Calculated properties

compound, space group, system, method, remark, result, measured
C5 Si4 Sn1, I-4, "neutral C-on-Si antisite, 40-atom cell", PBE0@PBE, -, calculated largest spacing between adjacent energy levels near the Fermi level 3.103 eV; calculated energy of the lowest unoccupied state relative to the highest occupied state 3.103 eV, -
Ca1 Nb2 O8 Sr5, I4/mmm, -, SevenNet-l3i5 (machine-learned potential), -, maximum zone-centre phonon frequency ω_max of the modelled cell 447.3 cm^-1, -
Cu2 Ni1, Immm, "(001) face, 11.2 Å film", WC, doubtful, average DOS within approximately ±0.2 eV of the Fermi level 0.662 states/eV per atom, -
Cd1 Mg5 S1 Se2 Te3, Cm, -, DFT (PBE), -, volume per atom 30.3 Å3/atom, -
In1 N2 Y1, P4/mmm, "(110) face, 9.6 Å film", PET-OMAD-S (machine-learned potential), -, surface energy γ 0.94 J/m², -
hcp Re, -, "(10-11) face, 10.5 Å film", SevenNet-l3i5 (machine-learned potential), -, surface energy γ 2.46 J/m², -
B4 Y1, P4/mbm, -, PBE+D2, -, average DOS within approximately ±0.4 eV of the Fermi level 0.108 states/eV per atom, -
As1 Br1 Hf2 O2, P21, -, DFT (PBE), -, orientationally averaged effective hole mass (harmonic average) 0.609 m0, -
Pd1 S1 Se1, P21/c, "(010) face, 8.5 Å film", vdW-DF2, -, electron affinity 5.01 eV, -
Li5PCl2, P2/m, -, MACE-MPA-0 (machine-learned potential), -, volume per atom 18.5 Å3/atom, -
Ge1 Se1 Sn2 Te2, P3m1, "(11-20) face, 8.5 Å film", revTPSS, doubtful: it includes the strain energy of another functional's geometry, surface energy γ 0.25 J/m², -
Ir1 Mn3, P63/mmc, -, vdW-DF-cx, doubtful: it includes the strain energy of another functional's geometry, E_form -0.21 eV/atom, -
Bi1 Fe1 O3, R3c, "(11-20) face, 5.5 Å film", PET-OMat-S (machine-learned potential), not the ground state, surface energy γ 0.69 J/m², -
Ge1 S4 Sn1, P2/m, "two-dimensional (2D) nanosheet, 2 layers", PBE0@PBE, -, calculated energy gap 2.33 eV, -
BiSb3Te6, -, "neutral Te-on-Sb antisite (site 1 of 3) in a sheet, 20-atom cell", DFT-LDA, doubtful, workfunction 4.78 eV, -
La1 Pd2 Sb2, P4/nmm, -, DFT (r2SCAN), -, E_form -0.97 eV/atom, -
Ga1 In5 Se4 Te2, Cm, "two-dimensional (2D) nanosheet, 1 layer", DFT-LDA, doubtful, ionization energy 5.64 eV, -
Mo2 W1, Fmmm, "(001) face, 19.9 Å film", PET-OMat-S (machine-learned potential), -, surface energy γ 2.80 J/m², -
rutile VO2, P42/mnm, "(001) face, 5.6 Å film", PET-OMat-S (machine-learned potential), -, surface energy γ 1.23 J/m², -
Pb5 Se4 Te1, C2/m, "neutral Se-on-Pb antisite (site 1 of 3), 30-atom cell", DFT (r2SCAN), -, calculated largest spacing between adjacent energy levels near the Fermi level 0.384 eV; calculated energy of the lowest unoccupied state relative to the highest occupied state 0.384 eV, -
calcite CaCO3, R-3c, -, DFT (r2SCAN), -, "mean electronic dielectric constant ε_∞ 2.625; n_avg (long-wavelength limit, mean over directions) 1.620; extraordinary minus ordinary refractive index -0.171", "electronic permittivity 2.182 (calcite, along c, extrapolated from visible refractive index, refractive index dispersion), refractive index 1.63 (average, white pigment), size of the birefringence 0.172 (calcite, optically negative)"
C2 Hf1 Si1, P63mc, "(11-20) face, 5.0 Å film", DFT (PBEsol), -, electron affinity 3.70 eV, -
Si2CGe, P3m1, "(11-20) surface, 8.6 Å film", PBE+D3(BJ), -, workfunction 4.55 eV, -
gamma-InSe, R3m, -, PBE+D3(BJ), -, volume per atom 29.3 Å3/atom, -